Q: What does PET-OMat-S (machine-learned potential) give for CoGe2 [P42/mnm]?
A: The cell volume per atom is 17.0 Å3/atom.

Task: estimate the PBEsol result for Mn3Si4 [I4/mmm] (no spin).
Answer: cell volume per atom 10.9 Å3/atom